Calculated properties

According to GGA-PBEsol, orthorhombic Hf3ZrCN3 [Pmmm, No. 47] has a lowest zone-center optical phonon frequency (negative if imaginary) of 121.2 cm-1, an electron-phonon coupling parameter of 0.562 and an electron mean free path λ (300 K) of 7.343 nm.
According to BEEF-vdW, cubic Rb4ClBr3 [Pm-3m, No. 221] has a lowest zone-center optical phonon frequency (negative if imaginary) of 29.22 cm-1.
At the PET-OMat-S (machine-learned potential) level, Rh2Sn3Si [Fmm2] shows a lowest zone-center optical phonon frequency (negative if imaginary) of -25.86 cm-1.
According to r²SCAN, orthorhombic In5P4As [Imm2, No. 44] has a lowest zone-center optical phonon frequency (negative if imaginary) of 51.42 cm-1, a directionally averaged lattice thermal conductivity κ_L at 300 K of 38.29 W/mK and an average κ_L at 300 K (isotopically pure) of 38.44 W/mK.
According to PET-OMAD-S (machine-learned potential), monoclinic ZrTiWSi6 [P2, No. 3] has a lowest zone-center optical phonon frequency (negative if imaginary) of 127.5 cm-1.
According to r²SCAN, orthorhombic Pt5Pd [Cmmm, No. 65] (+3% shear deformation between [001] and [100]) has a lowest zone-center optical phonon frequency (negative if imaginary) of 99.84 cm-1.
According to PET-OMAD-S (machine-learned potential), double perovskite MgLa2GeO6 (at 15 GPa) has a lowest zone-center optical phonon frequency (negative if imaginary) of 108.5 cm-1.
At the GGA-PBEsol level, orthorhombic Mg4Bi2AsPO12 [Amm2, No. 38] (at 6 GPa) shows a lowest zone-center optical phonon frequency (negative if imaginary) of -81.61 cm-1, an average ε_∞ of 3.739 and a n_∞ (orientational average) of 1.933.
At the HSE06 level, tetragonal TiGeTe [P4/nmm, No. 129] shows a lowest zone-center optical phonon frequency (negative if imaginary) of 96.06 cm-1.
According to HSE06, Ag2HgSiS2Se2 [Fmm2] has a lowest zone-center optical phonon frequency (negative if imaginary) of 19.78 cm-1.
According to GGA-PBEsol, rhombohedral NiAuCu2 [R3m, No. 160] has a lowest zone-center optical phonon frequency (negative if imaginary) of 64.30 cm-1.
At the r2SCAN+D3(BJ) level, orthorhombic Li2H4O2BrI [Pmm2, No. 25] (-1% strain applied along the [001] axis) shows a lowest zone-center optical phonon frequency (negative if imaginary) of 45.19 cm-1, an average ε_∞ of 3.031 and a n_∞ (orientational average) of 1.741.
According to r2SCAN+D3(BJ)-ATM, stannite Ag2ZnSiSe4 has a lowest zone-center optical phonon frequency (negative if imaginary) of 37.53 cm-1.
At the r²SCAN level, tetragonal CoNiAl2 [P4/mmm, No. 123] shows a lowest zone-center optical phonon frequency (negative if imaginary) of 192.0 cm-1.
Experimentally, unstrained ZnS (sphalerite, F-43m) has an electronic permittivity of 5.2 and a refractive index of 2.368 (visible). Experimentally, unstrained ZnS (wurtzite, P63mc) has a size of the birefringence of 0.004 (single crystal, at 1400 nm). At the r²SCAN level, zinc-blende ZnS (+1% strain applied along the [001] axis) shows a lowest zone-center optical phonon frequency (negative if imaginary) of 271.4 cm-1, an average ε_∞ of 5.432, a n_∞ (orientational average) of 2.331 and a Δn (n_e − n_o) of 0.011.
According to PET-OMAD-S (machine-learned potential), Ti3AlCN [P-3m1] has a lowest zone-center optical phonon frequency (negative if imaginary) of 74.55 cm-1.
According to GGA-PBEsol, orthorhombic SrGa2Te4 [Cccm, No. 66] has a lowest zone-center optical phonon frequency (negative if imaginary) of 34.38 cm-1.
According to vdW-DF-C09, orthorhombic Ca3SeC3 [Cmmm, No. 65] has a lowest zone-center optical phonon frequency (negative if imaginary) of 25.58 cm-1.
At the PET-MAD-S 1.6 (machine-learned potential) level, rhombohedral SrMgSe2 [R3m, No. 160] shows a lowest zone-center optical phonon frequency (negative if imaginary) of 102.2 cm-1.
At the PET-OMat-S (machine-learned potential) level, Sn3Si4C3 [R3m] (+1% biaxial strain in the (0001) plane) shows a lowest zone-center optical phonon frequency (negative if imaginary) of 58.15 cm-1.
At the HSE06 level, cubic PdGeTe [F-43m, No. 216] shows a lowest zone-center optical phonon frequency (negative if imaginary) of 104.5 cm-1.
At the GGA-PBEsol level, monoclinic ScNi2B2 [C2/c, No. 15] shows a lowest zone-center optical phonon frequency (negative if imaginary) of 109.3 cm-1, an electron-phonon coupling parameter of 0.852 and an electron mean free path λ (300 K) of 1.839 nm.
At the HSE06 level, rock-salt ScS [Fm-3m] (+1.2% uniaxial strain along [110]) shows a lowest zone-center optical phonon frequency (negative if imaginary) of 322.6 cm-1.
According to GGA-PBEsol, CsK2Br3 [I4/mmm] has a lowest zone-center optical phonon frequency (negative if imaginary) of 25.41 cm-1, an average ε_∞ of 2.621, a n_∞ (orientational average) of 1.619 and a Δn (n_e − n_o) of -0.002.